DFT results

monoclinic MgZnHgCl6 (space group #8) was studied in r2SCANh (remark: doubtful: it includes the strain energy of another functional's geometry), where its MgHg2Cl6–MgZn2Cl6 mixing energy (C2/m endmembers as reference) equals 7.784 meV per atom.